First-principles data

1. BN [F-43m], Li on B's site: DD-RSH-CAM distance from the Li atom to its nearest neighbour, N (charge -2) 1.73 Å, displacement of the Li atom from the lattice site (charge -2) 0.00 Å